Simulation summary

Task: estimate the PW91 result for MgLiSn (F-43m).
Answer: average volume per atom 22.2 Å³ per atom

Task: estimate the PET-OMat-S (machine-learned potential) result for Mg4CuO5 (I4/mmm) (-1% biaxial strain in the (001) plane).
Answer: average volume per atom 9.5 Å³ per atom